First-principles data

a-Hf–Ta–O (16 at.% Hf, 14.8 at.% Ta and 69.1 at.% O) by r²SCAN+rVV10 (remark: a learned potential made the glass) → vibrational specific heat (harmonic, T = 500 K) 0.332 J/g·K, vibrational specific heat (harmonic, T = 600 K) 0.343 J/g·K
a-SiN0.562 (2.550 g/cc) by r²SCAN+rVV10 (remark: a learned potential made the glass) → vibrational specific heat (harmonic, T = 100 K) 0.222 J/g·K, vibrational specific heat (harmonic, T = 150 K) 0.386 J/g·K, vibrational specific heat (harmonic, T = 200 K) 0.522 J/g·K, vibrational specific heat (harmonic, T = 250 K) 0.630 J/g·K, vibrational specific heat (harmonic, T = 300 K) 0.715 J/g·K, vibrational specific heat (harmonic, T = 400 K) 0.833 J/g·K
a-NiWSiN (atomic ratio Ni:W:Si:N = 60:9:9:22) by DFT-r2SCAN (remark: a learned potential made the glass) → vibrational specific heat (harmonic, T = 500 K) 0.406 J/g·K, vibrational specific heat (harmonic, T = 600 K) 0.414 J/g·K
a-Si–Sn–In–Zn–O (10.7 at.% Si, 10.7 at.% Sn, 9.6 at.% In, 5.9 at.% Zn and 63.1 at.% O) by r²SCAN+rVV10 (remark: a learned potential made the glass) → vibrational specific heat (harmonic, T = 100 K) 0.186 J/g·K, vibrational specific heat (harmonic, T = 150 K) 0.274 J/g·K, vibrational specific heat (harmonic, T = 200 K) 0.343 J/g·K, vibrational specific heat (harmonic, T = 250 K) 0.397 J/g·K, vibrational specific heat (harmonic, T = 300 K) 0.438 J/g·K, vibrational specific heat (harmonic, T = 400 K) 0.495 J/g·K
amorphous Hf46Zr36Al18 oxynitride with 13% N by r²SCAN+rVV10 (remark: a learned potential made the glass) → vibrational specific heat (harmonic, T = 500 K) 0.416 J/g·K, vibrational specific heat (harmonic, T = 600 K) 0.431 J/g·K
a-GeAsTeS (atomic ratio Ge:As:Te:S = 40:13:16:31) by r²SCAN+rVV10 (remark: a learned potential made the glass) → vibrational specific heat (harmonic, T = 500 K) 0.351 J/g·K, vibrational specific heat (harmonic, T = 600 K) 0.354 J/g·K
amorphous In51Si26Sn23 oxide by r²SCAN+rVV10 (remark: a learned potential made the glass) → vibrational specific heat (harmonic, T = 500 K) 0.492 J/g·K, vibrational specific heat (harmonic, T = 600 K) 0.511 J/g·K
NiCoB amorphous alloy (atomic ratio Ni:Co:B = 46:38:16) by DFT-r2SCAN (remark: a learned potential made the glass) → vibrational specific heat (harmonic, T = 100 K) 0.233 J/g·K, vibrational specific heat (harmonic, T = 150 K) 0.322 J/g·K, vibrational specific heat (harmonic, T = 200 K) 0.374 J/g·K, vibrational specific heat (harmonic, T = 250 K) 0.406 J/g·K, vibrational specific heat (harmonic, T = 300 K) 0.427 J/g·K, vibrational specific heat (harmonic, T = 400 K) 0.451 J/g·K
a-In–Si–Zn–O (19.6 at.% In, 11.8 at.% Si, 7.8 at.% Zn and 60.8 at.% O) by r²SCAN+rVV10 (remark: a learned potential made the glass) → vibrational specific heat (harmonic, T = 500 K) 0.532 J/g·K, vibrational specific heat (harmonic, T = 600 K) 0.553 J/g·K
a-SiAsSe (atomic ratio Si:As:Se = 16:22:62) by r²SCAN+rVV10 (remark: a learned potential made the glass) → vibrational specific heat (harmonic, T = 100 K) 0.224 J/g·K, vibrational specific heat (harmonic, T = 150 K) 0.273 J/g·K, vibrational specific heat (harmonic, T = 200 K) 0.301 J/g·K, vibrational specific heat (harmonic, T = 250 K) 0.317 J/g·K, vibrational specific heat (harmonic, T = 300 K) 0.328 J/g·K, vibrational specific heat (harmonic, T = 400 K) 0.339 J/g·K
a-Hf–Y–Ta–La–O (13.5 at.% Hf, 9.4 at.% Y, 9.1 at.% Ta, 1.7 at.% La and 66.3 at.% O) by r²SCAN+rVV10 (remark: a learned potential made the glass) → vibrational specific heat (harmonic, T = 500 K) 0.361 J/g·K, vibrational specific heat (harmonic, T = 600 K) 0.373 J/g·K
a-Si–La–O (31.6 at.% Si, 2 at.% La and 66.3 at.% O) by r²SCAN+rVV10 (remark: a learned potential made the glass; the cells have voids) → vibrational specific heat (harmonic, T = 500 K) 0.880 J/g·K, vibrational specific heat (harmonic, T = 600 K) 0.938 J/g·K
a-GeSe (atomic ratio Ge:Se = 28:72) by r²SCAN+rVV10 (remark: a learned potential made the glass) → vibrational specific heat (harmonic, T = 100 K) 0.216 J/g·K, vibrational specific heat (harmonic, T = 150 K) 0.261 J/g·K, vibrational specific heat (harmonic, T = 200 K) 0.284 J/g·K, vibrational specific heat (harmonic, T = 250 K) 0.297 J/g·K, vibrational specific heat (harmonic, T = 300 K) 0.304 J/g·K, vibrational specific heat (harmonic, T = 400 K) 0.312 J/g·K
a-GeSbS (atomic ratio Ge:Sb:S = 25:18:57) by r²SCAN+rVV10 (remark: a learned potential made the glass) → vibrational specific heat (harmonic, T = 500 K) 0.412 J/g·K, vibrational specific heat (harmonic, T = 600 K) 0.417 J/g·K
amorphous In18Te70Se12 by r²SCAN+rVV10 (remark: a learned potential made the glass) → vibrational specific heat (harmonic, T = 100 K) 0.174 J/g·K, vibrational specific heat (harmonic, T = 150 K) 0.191 J/g·K, vibrational specific heat (harmonic, T = 200 K) 0.198 J/g·K, vibrational specific heat (harmonic, T = 250 K) 0.202 J/g·K, vibrational specific heat (harmonic, T = 300 K) 0.204 J/g·K, vibrational specific heat (harmonic, T = 400 K) 0.206 J/g·K
a-Hf–Ti–La–O (21.6 at.% Hf, 6.9 at.% Ti, 5.8 at.% La and 65.7 at.% O) by r²SCAN+rVV10 (remark: a learned potential made the glass) → vibrational specific heat (harmonic, T = 500 K) 0.370 J/g·K, vibrational specific heat (harmonic, T = 600 K) 0.382 J/g·K
amorphous Zr83Hf17 oxide by r²SCAN+rVV10 (remark: a learned potential made the glass) → vibrational specific heat (harmonic, T = 100 K) 0.159 J/g·K, vibrational specific heat (harmonic, T = 150 K) 0.250 J/g·K, vibrational specific heat (harmonic, T = 200 K) 0.322 J/g·K, vibrational specific heat (harmonic, T = 250 K) 0.374 J/g·K, vibrational specific heat (harmonic, T = 300 K) 0.412 J/g·K, vibrational specific heat (harmonic, T = 400 K) 0.459 J/g·K
Zr7Cu3 amorphous alloy by DFT-r2SCAN (remark: a learned potential made the glass) → vibrational specific heat (harmonic, T = 500 K) 0.296 J/g·K, vibrational specific heat (harmonic, T = 600 K) 0.298 J/g·K
a-Ca–Al–Si–O (16.6 at.% Ca, 15.3 at.% Al, 9.5 at.% Si and 58.6 at.% O) by r²SCAN+rVV10 (remark: a learned potential made the glass) → vibrational specific heat (harmonic, T = 100 K) 0.284 J/g·K, vibrational specific heat (harmonic, T = 150 K) 0.443 J/g·K, vibrational specific heat (harmonic, T = 200 K) 0.570 J/g·K, vibrational specific heat (harmonic, T = 250 K) 0.670 J/g·K, vibrational specific heat (harmonic, T = 300 K) 0.748 J/g·K, vibrational specific heat (harmonic, T = 400 K) 0.858 J/g·K
a-Ta–Al–Zr–O (21.2 at.% Ta, 7.8 at.% Al, 2.2 at.% Zr and 68.9 at.% O) by r²SCAN+rVV10 (remark: a learned potential made the glass) → vibrational specific heat (harmonic, T = 100 K) 0.137 J/g·K, vibrational specific heat (harmonic, T = 150 K) 0.206 J/g·K, vibrational specific heat (harmonic, T = 200 K) 0.261 J/g·K, vibrational specific heat (harmonic, T = 250 K) 0.303 J/g·K, vibrational specific heat (harmonic, T = 300 K) 0.336 J/g·K, vibrational specific heat (harmonic, T = 400 K) 0.379 J/g·K
a-Zr–Hf–Ta–O (15.7 at.% Zr, 9 at.% Hf, 7.4 at.% Ta and 67.9 at.% O) by r²SCAN+rVV10 (remark: a learned potential made the glass) → vibrational specific heat (harmonic, T = 100 K) 0.137 J/g·K, vibrational specific heat (harmonic, T = 150 K) 0.210 J/g·K, vibrational specific heat (harmonic, T = 200 K) 0.268 J/g·K, vibrational specific heat (harmonic, T = 250 K) 0.311 J/g·K, vibrational specific heat (harmonic, T = 300 K) 0.343 J/g·K, vibrational specific heat (harmonic, T = 400 K) 0.383 J/g·K
a-C:H (58 at.% C and 42 at.% H, 1.477 g/cc) by r²SCAN+rVV10 (remark: a learned potential made the glass) → vibrational specific heat (harmonic, T = 100 K) 0.327 J/g·K, vibrational specific heat (harmonic, T = 150 K) 0.517 J/g·K, vibrational specific heat (harmonic, T = 200 K) 0.706 J/g·K, vibrational specific heat (harmonic, T = 250 K) 0.897 J/g·K, vibrational specific heat (harmonic, T = 300 K) 1.09 J/g·K, vibrational specific heat (harmonic, T = 400 K) 1.45 J/g·K
a-In–Mg–O (37.4 at.% In, 3.3 at.% Mg and 59.3 at.% O) by r²SCAN+rVV10 (remark: a learned potential made the glass) → vibrational specific heat (harmonic, T = 500 K) 0.428 J/g·K, vibrational specific heat (harmonic, T = 600 K) 0.440 J/g·K
Fe7Co2B amorphous alloy by DFT-r2SCAN (remark: a learned potential made the glass; some cells are partly ordered) → vibrational specific heat (harmonic, T = 500 K) 0.460 J/g·K, vibrational specific heat (harmonic, T = 600 K) 0.466 J/g·K